First-principles data

ωB97M-V//r²SCAN+rVV10 predicts that the HF/monoclinic HfO2(001) adsorption system, bare surface (coverage 0.95 per nm², reacted: split into F (on Hf) and H (on O), 1 F-H bond opened) (remark: not checked against measurements; the surface is metastable, as it has a lower form) has a reactive adsorption energy relative to the gas-phase molecule (negative = exothermic) of -3.16 eV. ωB97M-V//r²SCAN+rVV10 gives Si2Cl6 on dehydrated amorphous SiO2 with strained, exposed Si and 1.4 free OH/nm² (coverage 0.69 per nm², reacted: split into Si2Cl5 (on O) and Cl (on Si), 1 Si-Cl bond opened) (remark: the same calculation in r2SCAN+rVV10 missed its lab check; one small patch, and a learned potential made the glass; the surface is metastable, as it has a lower form; other products may be lower) a reactive adsorption energy relative to the gas-phase molecule (negative = exothermic) of -3.28 eV. HSE06-D3//r²SCAN+rVV10 predicts that SiH(NMe2)3 adsorbed on bare β-Ga2O3(010) (coverage 0.73 per nm², reacted: split into SiC4H12N2 (on Ga and O), H (on Ga) and C2H6N (on Ga), 1 Si-H and 1 Si-N bonds opened) (remark: not checked against measurements; the surface is metastable, as it has a lower form; other products may be lower) has a reactive adsorption energy relative to the gas-phase molecule (negative = exothermic) of -3.85 eV. ωB97M-V//r²SCAN+rVV10 gives COS/Si(100)-(2×1)-H (one H bonded to each dimer atom) (coverage 0.85 per nm², reacted: its S on 1 Si, its C on 1 Si, inserted into a surface bond, and in the surface 1 Si-Si bond opened) (remark: not checked against measurements; other products may be lower) a reactive adsorption energy relative to the gas-phase molecule (negative = exothermic) of -0.34 eV. RPBE-D3//r²SCAN+rVV10 gives H2S on clean MgO(100) (coverage 0.71 per nm², reacted: split into SH (on Mg) and H (on O), 1 S-H bond opened) (remark: not checked against measurements; other products may be lower) a reactive adsorption energy relative to the gas-phase molecule (negative = exothermic) of -0.62 eV. ωB97M-V//r²SCAN+rVV10 gives SiMe3Cl adsorbed on hydroxylated monoclinic ZrO2(-111), with 4.5 bridging OH per nm² (coverage 0.75 per nm², reacted: split into SiC3H9 (on O) and Cl (on Zr), 1 Si-Cl bond opened) (remark: not checked against measurements; other products may be lower) a reactive adsorption energy relative to the gas-phase molecule (negative = exothermic) of -2.01 eV. vdW-DF2 predicts that HfCl4 on the bare Ta-terminated θ-TaN(0001) surface (coverage 1.12 per nm², reacted: split into HfCl2 (on Ta) and 2 × Cl (on Ta), 2 Hf-Cl bonds opened) (remark: the same calculation in r2SCAN+rVV10 missed its lab check; the surface is metastable, as it has a lower form; other products may be lower) has a reactive adsorption energy relative to the gas-phase molecule (negative = exothermic) of -2.41 eV. r²SCAN+rVV10 predicts that CF3COOH on β-Si3N4(0001) with surface coverages of 6.0 NH2/nm² and 6.0 NH/nm² (coverage 0.67 per nm², reacted: split into C2O2F3 (unbound) and H (on N), 1 O-H bond opened) (remark: not checked against measurements) has a reactive adsorption energy relative to the gas-phase molecule (negative = exothermic) of -1.23 eV. RPBE-D3//r²SCAN+rVV10 predicts that (3-dimethylaminopropyl)dimethylindium adsorbed on bare amorphous InGaZnO4 (coverage 0.86 per nm², reacted: split into InC6H15N (on O) and CH3 (on In), 1 In-C bond opened) (remark: not checked against measurements; one small patch, and a learned potential made the glass; other products may be lower) has a reactive adsorption energy relative to the gas-phase molecule (negative = exothermic) of -2.38 eV. r²SCAN+rVV10 predicts that MoO2Cl2 on an otherwise clean Cu(111) surface (coverage 1.14 per nm², reacted: split into MoO2Cl (on Cu) and Cl (on Cu), 1 Mo-Cl bond opened) (remark: this method missed its lab check; other products may be lower) has a reactive adsorption energy relative to the gas-phase molecule (negative = exothermic) of -1.91 eV. RPBE-D3//r²SCAN+rVV10 predicts that BF3 on clean Si0.5Ge0.5(100)-p(2×2) with buckled dimers (coverage 0.82 per nm², reacted: split into BF2 (on Ge) and F (on Si), 1 B-F bond opened) (remark: the same calculation in r2SCAN+rVV10 missed its lab check; one random arrangement of the alloy; other products may be lower) has a reactive adsorption energy relative to the gas-phase molecule (negative = exothermic) of -0.87 eV. rev-vdW-DF2 gives Ti(NMe2)4 adsorbed on Ru(0001), with a full layer of H in fcc hollows (coverage 0.99 per nm², reacted: TiC8H25N4 (with H from the surface, unbound)) (remark: not checked against measurements; other products may be lower) a reactive adsorption energy relative to the gas-phase molecule (negative = exothermic) of -1.16 eV. HSE06-D3//r²SCAN+rVV10 predicts that CF2 adsorbed on the hydroxylated (110) surface of rutile SnO2 carrying 4.7 terminal and 4.7 bridging OH per nm² (coverage 0.78 per nm², reacted: CHOF2 (with OH from the surface, on Sn)) (remark: not checked against measurements; depends on the slab's thickness; other products may be lower) has a reactive adsorption energy relative to the gas-phase molecule (negative = exothermic) of -2.13 eV. rev-vdW-DF2//r²SCAN+rVV10 predicts that SiF4 over chlorinated rutile TiO2(110) bearing Cl at 2.6 nm⁻² in terminal and 2.6 nm⁻² in bridging sites (coverage 0.87 per nm², reacted: split into SiF3 (on O) and F (on Ti), 1 Si-F bond opened) (remark: not checked against measurements; depends on the slab's thickness; other products may be lower) has a reactive adsorption energy relative to the gas-phase molecule (negative = exothermic) of -0.54 eV. r²SCAN+rVV10 gives HCOOH adsorbate on a bare α-Al2O3(0001) slab (coverage 0.73 per nm², reacted: split into CHO2 (on Al) and H (on O), 1 O-H bond opened) (remark: other products may be lower) a reactive adsorption energy relative to the gas-phase molecule (negative = exothermic) of -2.42 eV. vdW-DF2 predicts that ClF3 on clean RuAl(110) (coverage 1.00 per nm², reacted: split into Cl (on Al and Ru), F (on Al and Ru) and 2 × F (on Al), 3 Cl-F bonds opened) (remark: the same calculation in r2SCAN+rVV10 missed its lab check) has a reactive adsorption energy relative to the gas-phase molecule (negative = exothermic) of -11.23 eV.